Computed values

When Rh2CdSn3 [Fmmm] is calculated with DFT-HSE06, the volume is 21.0 Å³/atom.

When La3CuSiSe7 [P6_3] is calculated with DFT-HSE06, the volume is 25.5 Å³/atom.

We ran MACE-MPA-0 (machine-learned potential) on CdSnTeO6 [P312] and found that its volume is 13.5 Å³/atom.

When Mg2CdHgTe4 [P3m1] (-2% biaxial strain in the (0001) plane) is calculated with DFT-PBEsol, the volume is 33.1 Å³/atom.

We ran SevenNet-l3i5 (machine-learned potential) on Rb2PdF5 [P4/mmm] (-1.2% biaxial strain in the (100) plane) and found that its volume is 20.4 Å³/atom.

When Be2Zn3STe4 [R3m] is calculated with DFT-r2SCAN, the volume is 24.6 Å³/atom.

When Ca2AuPd [P4/mmm] is calculated with DFT-r2SCAN, the volume is 22.6 Å³/atom.

When In3B2NAs4 [R3m] is calculated with DFT-PBEsol, the volume is 19.2 Å³/atom.

When CaAlAsO [P6_3mc] is calculated with DFT-PBEsol, the volume is 18.4 Å³/atom.

When Eu2O2Se [P-3m1] (uniaxial [11-20] strain of -2%) is calculated with DFT-PBEsol, the volume is 17.8 Å³/atom.

We ran DFT-r2SCAN on SnZn3SSe3 [P3m1] and found that its volume is 24.8 Å³/atom.

When CsLi2F3 [I4/mmm] is calculated with mBEEF, the volume is 13.7 Å³/atom.

We ran HSEsol on Sn4SiGe3 [R3m] and found that its volume is 27.6 Å³/atom.

We ran DFT-r2SCAN on Cd3Pt4Li [I4/mmm] and found that its volume is 16.2 Å³/atom.

We ran r2SCAN+SOC on Sc4As3S [Cmmm] and found that its volume is 19.8 Å³/atom.

We ran DFT-PBEsol on ScZrGe4 [F-43m] and found that its volume is 18.2 Å³/atom.